First-principles data

oxygen vacancy in amorphous In–Zn–O (In:Zn = 1:1), structure 2, 162 atoms per cell by HISS + transition-state theory with r²SCAN prefactors (remark: a learned potential made the glass; not checked against measurements; the highest saddle's energy is only estimated) → log D (base 10, D in cm²/s) for the +2 charge state at 100 °C -21.7, log D (base 10, D in cm²/s) for the +2 charge state at 200 °C -17.7, log D (base 10, D in cm²/s) for the +2 charge state at 300 °C -15.1, log D (base 10, D in cm²/s) for the +2 charge state at 400 °C -13.2
CN* adlayer on Ni–Si-terminated NiSi(010) (cell axes b < a < c), 1.16 nm² of surface per periodic cell by r²SCAN+rVV10//rev-vdW-DF2 (remark: not checked against measurements; lies above a mixture of thinner and denser layers in rev-vdW-DF2) → mean formation energy per adsorbate at 8.7 per nm², referenced to CH4(g), NH3(g) and H2(g) 2.82 eV, mean formation energy per adsorbate at 10.4 per nm², referenced to CH4(g), NH3(g) and H2(g) 3.14 eV
isolated slab with 6 metal-atom layers built from bulk ferroelectric Pca21 HfO2 in the (100) orientation, P ∥ c, 2 H2O(ads) per face, 25 Å² cell by HSE06 on r²SCAN+rVV10 geometries (remark: not checked against measurements; sensitive to the arrangement of H) → vacuum-level difference ΔE_vac between the two sides (absolute value) 0.01 eV, IP − IP_bare (each from the bulk valence band edge and averaged over both faces) -1.82 eV
bare β-Si3N4 (0001) surface, reacted SiMe3(NMe2) (split into C4H11NSi (on N and Si), H (on N) and CH3 (on Si)), adsorption density 0.67 nm⁻² by r²SCAN on r²SCAN+rVV10 geometries (remark: the surface is metastable, as it has a lower form; other products may be lower) → ΔE_vac (adsorbate-covered minus adsorbate-free surface) -1.33 eV